Calculations on Ag2Cd (P63/mmc) with PBE+D4 yield a volume per atom of 19 Å³/atom.
Calculations on the (001) surface of MoSi2-type Au2Al (I4/mmm) (17.5 Å film) with PBE yield a DOS near E_F (about ±0.2 eV) of 0.255 states/eV per atom.